Simulation summary

1. MgO (Fm-3m), B on Mg's site next to interstitial H, charge 0, C3v symmetry, local vibrational mode: the highest of 4, mainly a stretch of B-H: r2SCAN H→D isotope shift of the defect's harmonic vibrational frequency -807.8 cm-1, harmonic frequency ratio r = ω(H)/ω(D) for deuterium substitution of the defect's hydrogen 1.360, harmonic vibrational frequency shift on substituting ¹⁰B for the defect's ¹¹B 11.5 cm-1
2. alpha-Al2O3 (R-3c, #167), vacancy-H pair (v_{Al}–H_{i}), charge -2, C1 symmetry, local vibrational mode: the 2nd highest of 3, a bend or wag of H across its bond to O: r2SCAN ¹⁶O → ¹⁸O isotope shift of the harmonic frequency for an O atom 0.99 Å from the defect H atom -4.4 cm-1
3. 4H-SiC, Sc-C pair (Sc_{Si}–C_{i}), 4H polytype, charge +1, Cs symmetry, local vibrational mode: the only one, mainly a stretch of C-C: r2SCAN Δω_harm (¹²C→¹³C at defect C) -33.5 cm-1, change in harmonic wavenumber when one carbon-12 atom 1.26 Å from the defect's carbon is replaced by carbon-13 -34.7 cm-1
4. wurtzite ZnO (P63mc), S on O's site next to interstitial H, charge +1, Cs symmetry, local vibrational mode: the 4th highest of 4 found about its light atoms, mostly of atoms other than the defect's H, in a phonon gap: r2SCAN (remark: its lab check passed, but had no case like this; further local modes may be missing) H→D isotope shift of the defect's harmonic vibrational frequency -4.8 cm-1, harmonic frequency ratio r = ω(H)/ω(D) for deuterium substitution of the defect's hydrogen 1.015, ¹⁶O → ¹⁸O isotope shift of the harmonic frequency for an O atom 0.98 Å from the defect H atom -11.6 cm-1
5. baddeleyite-type HfO2, C-H pair (C_{O}–H_{i}), charge +1, at a 3-fold site of O, C1 symmetry, local vibrational mode: the highest of 3, mainly a stretch of C-H: r2SCAN H→D isotope shift of the defect's harmonic vibrational frequency -841.5 cm-1, harmonic frequency ratio r = ω(H)/ω(D) for deuterium substitution of the defect's hydrogen 1.366, Δω_harm (¹²C→¹³C at defect C) -8.4 cm-1
6. diamond cubic Si, C-C pair (C_{i}–C_{i}), charge -1, C2h symmetry, local vibrational mode: the highest of 5, shared by the defect's C and C: r2SCAN harmonic isotopic shift Δν of the doubly labelled ¹³C₂ defect relative to the ¹²C₂ defect -39.8 cm-1, ²⁸Si→³⁰Si isotope shift of the harmonic frequency for one Si atom 1.76 Å from the defect's C -2.3 cm-1
7. β-Si3N4, C-vacancy pair (C_{N}–v_{N}), charge 0, Cs symmetry, local vibrational mode: the only one, mainly a stretch of Si-C: r2SCAN Δω_harm (¹²C→¹³C at defect C) -34.3 cm-1, ²⁸Si→³⁰Si isotope shift of the harmonic frequency for one Si atom 1.68 Å from the defect's C -7.2 cm-1
8. hexagonal La2O3 (P-3m1), interstitial H, charge +1, Cs symmetry, local vibrational mode: the 2nd highest of 3, a bend or wag of H across its bond to O: r2SCAN (remark: the structure may be metastable in r2SCAN) H→D isotope shift of the defect's harmonic vibrational frequency -331.6 cm-1, harmonic frequency ratio r = ω(H)/ω(D) for deuterium substitution of the defect's hydrogen 1.406
9. 2H-WSe2, vacancy-H pair (v_{Se}–H_{i}), 2H polytype, at the measured lattice, charge +1, C3v symmetry, local vibrational mode: the highest of 2: r2SCAN H→D isotope shift of the defect's harmonic vibrational frequency -304.3 cm-1, harmonic frequency ratio r = ω(H)/ω(D) for deuterium substitution of the defect's hydrogen 1.411
10. bixbyite In2O3 (Ia-3), interstitial O, charge 0, C1 symmetry, local vibrational mode: the only one, mainly a stretch of O-O: r2SCAN (remark: its lab check passed, but had no case like this) Δω_harm (¹⁶O → ¹⁸O at the defect O) -24.6 cm-1, harmonic ¹⁶O → ¹⁸O isotope shift for an O atom 1.49 Å from the defect O atom -26.2 cm-1
11. α-quartz SiO2 (P3221, #154), interstitial B atom, charge +1, C1 symmetry, local vibrational mode: the 3rd highest of 3, mainly a stretch of O-B, in a phonon gap: r2SCAN (remark: its lab check passed, but had no case like this; the structure may be metastable in r2SCAN; may lie within the host's longitudinal optical band) harmonic vibrational frequency shift on substituting ¹⁰B for the defect's ¹¹B 20.6 cm-1
12. wurtzite GaN (P63mc), Si on Ga's site next to interstitial N, charge 0, Cs symmetry, local vibrational mode: the 4th highest of 11, mainly a stretch of N-Si: r2SCAN harmonic vibrational frequency shift on substituting ³⁰Si for the defect's ²⁸Si -5.1 cm-1, harmonic wavenumber shift Δν for ¹⁵N-for-¹⁴N substitution at one nitrogen atom 1.77 Å from the defect's silicon -16.9 cm-1
13. HfZrO4 (Pc, #7), Sc-H pair (Sc_{Hf}–H_{i}), polar orthorhombic phase, Hf and Zr in alternate (001) planes, charge 0, C1 symmetry, local vibrational mode: the 2nd highest of 3, a bend or wag of H across its bond to O: r2SCAN ¹⁶O → ¹⁸O isotope shift of the harmonic frequency for an O atom 0.97 Å from the defect H atom -1.8 cm-1
14. baddeleyite (ZrO2), H-H pair (H_{i}–H_{i}), charge 0, C1 symmetry, local vibrational mode: the 2nd highest of 4, a rattling of H2 mixed with its rotation, which is far from harmonic: r2SCAN harmonic isotopic wavenumber shift for H → D substitution at both H sites of the defect -347.1 cm-1, harmonic isotopic frequency ratio ω_H/ωD (D substituted at both H sites of the defect) 1.398
15. molybdenite (MoS2) (P63/mmc, #194), C-Ti pair (C_{S}–Ti_{Mo}), 2H polytype, at the measured lattice, charge -1, Cs symmetry, local vibrational mode: the highest of 3: r2SCAN Δω_harm (¹²C→¹³C at defect C) -22.0 cm-1
16. cubic Y2O3 (Ia-3, #206), Si-vacancy pair (Si_{Y}–v_{Y}), charge -2, C1 symmetry, local vibrational mode: the highest of 4, mainly a stretch of O-Si: r2SCAN (remark: its lab check passed, but had no case like this) harmonic vibrational frequency shift on substituting ³⁰Si for the defect's ²⁸Si -12.7 cm-1, ¹⁶O → ¹⁸O isotope shift of the harmonic frequency for an O atom 1.64 Å from the defect Si atom -23.6 cm-1
17. beta-Ga2O3 (C2/m, #12), interstitial C atom, charge +2, C1 symmetry, local vibrational mode: the 2nd highest of 3, mainly a stretch of O-C: r2SCAN (remark: its lab check passed, but had no case like this) Δω_harm (¹²C→¹³C at defect C) -34.5 cm-1, ¹⁶O → ¹⁸O isotope shift of the harmonic frequency for an O atom 1.31 Å from the defect C atom -20.9 cm-1
18. InGaZnO4 (P2/m), Mg on Zn's site next to Si on Ga's site, Ga and Zn ordered in rows, charge +1, C1 symmetry, local vibrational mode: the highest of 4, mainly a stretch of O-Si: r2SCAN (remark: its lab check passed, but had no case like this) harmonic vibrational frequency shift on substituting ³⁰Si for the defect's ²⁸Si -12.3 cm-1, ¹⁶O → ¹⁸O isotope shift of the harmonic frequency for an O atom 1.63 Å from the defect Si atom -25.3 cm-1
19. wurtzite AlN (P63mc), O on N's site next to interstitial H, charge 0, Cs symmetry, local vibrational mode: the 3rd highest of 3: r2SCAN H→D isotope shift of the defect's harmonic vibrational frequency -337.3 cm-1, harmonic frequency ratio r = ω(H)/ω(D) for deuterium substitution of the defect's hydrogen 1.353
20. zincblende SiGe, vacancy-H pair (v_{Si}–H_{i}), an ordered alloy, charge 0, Cs symmetry, local vibrational mode: the highest of 3, mainly a stretch of Ge-H: r2SCAN (remark: a nearby empty level may soften the modes too much) H→D isotope shift of the defect's harmonic vibrational frequency -590.7 cm-1, harmonic frequency ratio r = ω(H)/ω(D) for deuterium substitution of the defect's hydrogen 1.405
21. diamond (C), Mg-H pair (Mg_{C}–H_{i}), charge +1, Cs but nearly C3v symmetry, local vibrational mode: the only one, mainly a stretch of C-H: r2SCAN (remark: rough, as the stretch pulls hard on its neighbours) H→D isotope shift of the defect's harmonic vibrational frequency -1128.8 cm-1, harmonic frequency ratio r = ω(H)/ω(D) for deuterium substitution of the defect's hydrogen 1.378, Δν_harm (¹²C→¹³C, one C at 1.01 Å from defect H) -7.7 cm-1
22. cubic ZnSe, N-H pair (N_{Se}–H_{i}), charge 0, C3v symmetry, local vibrational mode: the 2nd highest of 4, a bend or wag of H across its bond to N, 2-fold degenerate: r2SCAN harmonic ¹⁴N → ¹⁵N isotope shift for the defect N atom -2.6 cm-1
23. CuAu-I ordered InGaAs2 (P-4m2, #115), Si-H pair (Si_{Ga}–H_{i}), In and Ga in alternate (001) planes (the real alloy is mostly random), charge 0, Cs symmetry, local vibrational mode: the 3rd highest of 5, a bend or wag of H across its bond to Si: r2SCAN H→D isotope shift of the defect's harmonic vibrational frequency -233.4 cm-1, harmonic frequency ratio r = ω(H)/ω(D) for deuterium substitution of the defect's hydrogen 1.401